First-principles data

We ran HSE06 with r2SCAN's spin-orbit shift on the 2D heterostructure SnO/Bi2Te2S and found that its computed band gap E_g of SnO is 3.96 eV.
We ran HSE06 with r2SCAN's spin-orbit shift on the 2D heterostructure SnS/PbBi2Te4 and found that its computed band gap E_g of SnS is 2.13 eV.
We ran HSE06 with r2SCAN's spin-orbit shift on the 2D heterostructure CaI2/PbBi2Te4 and found that its computed band gap E_g of CaI2 is 4.65 eV.
When the 2D heterostructure Sb2Te2Se/Bi2Te2Se is calculated with HSE06 with r2SCAN's spin-orbit shift, the computed band gap E_g of Sb2Te2Se is 0.762 eV.
When the 2D heterostructure MoSi2N4/GeBi2Te4 is calculated with HSE06 with r2SCAN's spin-orbit shift, the computed band gap E_g of MoSi2N4 is 2.40 eV.
We ran HSE06 with r2SCAN's spin-orbit shift on the 2D heterostructure arsenene/Bi2Te2Se and found that its computed band gap E_g of arsenene is 2.12 eV.
When HfSe3 on Bi2Te3 is calculated with HSE06 with r2SCAN's spin-orbit shift, the computed band gap E_g of HfSe3 is 1.05 eV.
When the 2D heterostructure MoTeSe/Bi2Te3 is calculated with HSE06 with r2SCAN's spin-orbit shift, the computed band gap E_g of MoTeSe is 1.59 eV.
When the 2D heterostructure HfSe3/GeBi2Te4 is calculated with HSE06 with r2SCAN's spin-orbit shift, the computed band gap E_g of HfSe3 is 1.05 eV.
When the 2D heterostructure BiTeI/Bi2Te3 is calculated with HSE06 with r2SCAN's spin-orbit shift, the computed band gap E_g of BiTeI is 1.17 eV.
We ran HSE06 with r2SCAN's spin-orbit shift on the 2D heterostructure BiTeCl/GeBi2Te4 (remark: unreliable, as it has next to no gap) and found that its computed band gap E_g of BiTeCl is 1.54 eV.
When HfNI on Bi2Te3 is calculated with HSE06 with r2SCAN's spin-orbit shift, the computed band gap E_g of HfNI is 1.37 eV.
When the 2D heterostructure HgI2/PbBi2Te4 is calculated with HSE06 with r2SCAN's spin-orbit shift, the computed band gap E_g of HgI2 is 2.56 eV.